WTlF₆ [No. 2] by hybrid DFT (HSE06) -> calculated VBM–CBM gap 2.04 eV
EuFrSb [No. 129] by hybrid DFT (HSE06) -> calculated VBM–CBM gap 1.54 eV
Al₄CoLaSi₂ [No. 123] by DFT (r2SCAN) -> calculated VBM–CBM gap 0.00 eV
Cu₄PdY [No. 216] by DFT (r2SCAN) -> calculated VBM–CBM gap 0.00 eV
Na4SnO4 [P-1] by hybrid DFT (HSE06) -> calculated VBM–CBM gap 3.77 eV
BaSrZn2 [Pmc21] by DFT (r2SCAN) -> calculated VBM–CBM gap 0.00 eV
Mg₂HF₃ [No. 38] by DFT (r2SCAN) -> calculated VBM–CBM gap 6.57 eV
CuBiSrS₃ [No. 62] by hybrid DFT (HSE06) -> calculated VBM–CBM gap 1.95 eV